First-principles data

At the r2SCAN+rVV10, against HSE06's band edges level, the Li interstitial in monoclinic germanium phosphide (space group C2/m) shows a donor transition level below the conduction band minimum of 0.17 eV, an acceptor charge transition level referenced to the VBM of 0.94 eV and a deepest defect level measured from the nearest band edge of 0.17 eV.